With DFT-PBEsol, we obtain for Al$_{2}$NiRh in P4/mmm a formation energy per atom of -0.87 eV/atom.

With DFT-PBEsol, we obtain for MoTiTaP$_{3}$ in P3m1 a formation energy per atom of -0.98 eV/atom.

Calculations on AlBP$_{2}$ in R3m with DFT-PBEsol yield a formation energy per atom of -0.20 eV/atom.

With SevenNet-0 (machine-learned potential), we obtain for ScLiS2 in P3m1 a formation energy per atom of -1.77 eV/atom.

With DFT (r2SCAN), we obtain for Nb$_{3}$Sb in Pm$\bar{3}$n a formation energy per atom of -0.37 eV/atom.

With AM05, we obtain for LiPt7 in Fm-3m a formation energy per atom of -0.23 eV/atom.

Calculations on akimotoite (MgSiO$_{3}$) in R$\bar{3}$ with rSCAN (remark: doubtful: it includes the strain energy of another functional's geometry) yield a formation energy per atom of -3.03 eV/atom. In experiments on it, the formation enthalpy is -1490 kJ/mol (ilmenite, 298 K).

Calculations on WVCN in P3m1 with DFT-PBEsol yield a formation energy per atom of -0.69 eV/atom.

With DFT-PBEsol, we obtain for Re$_{2}$Nb in I4/mmm a formation energy per atom of -0.01 eV/atom.

Calculations on LaAl2Ge2 in P-3m1 with DFT (r2SCAN) yield a formation energy per atom of -0.55 eV/atom.

Calculations on HfNbC2 in P-6m2 with PET-OMAD-S (machine-learned potential) yield a formation energy per atom of -0.22 eV/atom.

With DFT (LDA), we obtain for NaN3 in R-3m (remark: doubtful: it includes the strain energy of another functional's geometry) a formation energy per atom of -0.31 eV/atom. Measurements on it find a formation enthalpy of 21.71 kJ/mol, or 0.05625 eV/atom (298 K).

Calculations on MoTiN in R3m with RPBE yield a formation energy per atom of -0.65 eV/atom.

With LAK, we obtain for NiPtSi$_{4}$ in R$\bar{3}$m (remark: doubtful: it includes the strain energy of another functional's geometry) a formation energy per atom of -0.22 eV/atom.

Calculations on BeSSe$_{4}$ in I$\bar{4}$ with DFT-PBE (remark: doubtful: it includes the strain energy of another functional's geometry) yield a formation energy per atom of 0.08 eV/atom.

With LAK, we obtain for K$_{4}$ClF$_{3}$ in Pm$\bar{3}$m (remark: doubtful: it includes the strain energy of another functional's geometry) a formation energy per atom of -2.73 eV/atom.

With DFT (LDA), we obtain for MgCdSe2 in R-3m a formation energy per atom of -0.85 eV/atom.

Calculations on InZrN$_{2}$ in P4/mmm (1 + 1 superlattice) with DFT (r2SCAN) yield a formation energy per atom of -0.76 eV/atom.

Calculations on PdAgSnSb in P3m1 with PW91 yield a formation energy per atom of -0.23 eV/atom.

Calculations on BAl$_{2}$As$_{2}$Sb in I$\bar{4}$m2 with DFT-PBEsol yield a formation energy per atom of 0.08 eV/atom.

With DFT-PBEsol, we obtain for Bi$_{4}$Ni$_{4}$ScY$_{3}$ in P$\bar{4}$3m a formation energy per atom of -0.72 eV/atom.

With DFT-PBEsol, we obtain for AlCu$_{2}$Ni in F$\bar{4}$3m a formation energy per atom of -0.28 eV/atom.

Calculations on SnCaF$_{6}$ in Fm$\bar{3}$m with PET-MAD-S 1.6 (machine-learned potential) yield a formation energy per atom of -3.32 eV/atom.

Calculations on CdS in P6$_{3}$/mmc with revPBE+D3(BJ) yield a formation energy per atom of -0.68 eV/atom. Experimentally, CdS (α (hexagonal), P63mc) has a formation enthalpy of -162 kJ/mol (298 K).